{"compound": "clean m-HfO2(-111)", "system": "surface Hf atom (bonded to 6 O, and to N of the adsorbate; 0.9 Å below the adsorbate-free surface's top heavy atom; one of 2 alike) beside the adsorbed product of the step SiH(NMe2)3 → SiH(NMe2)2* + NMe2*, coverage 0.76 per nm²", "method": "r2SCAN ΔSCF on r2SCAN+rVV10 geometries", "remark": "its lab check passed, but had no case like this; the product may have lower forms; less sure for a transition metal in a compound", "Hf 4f7/2 relative binding energy (substrate line set to zero) [eV]": 0.22, "Hf 4f7/2 BE shift from the substrate line (initial-state part only) [eV]": 0.21, "final-state relaxation term in BE(Hf 4f7/2) − BE(substrate Hf 4f7/2) [eV]": 0.01}